DFT results

diamond cubic elemental silicon (Fd-3m), substitutional Mn atom, charge -2, spin 5/2, about Td symmetry, nucleus: Si with 3 Si at 2.33 Å and 1 Mn at 2.43 Å, 2.43 Å from the atom with the most spin, mean of 4 alike | HSE06 (remark: the isotropic part lacks core polarization) | principal ²⁹Si hyperfine value (smallest in size) 17.3 MHz | principal ²⁹Si hyperfine value (middle in size) 17.8 MHz | principal ²⁹Si hyperfine value (largest in size) 17.8 MHz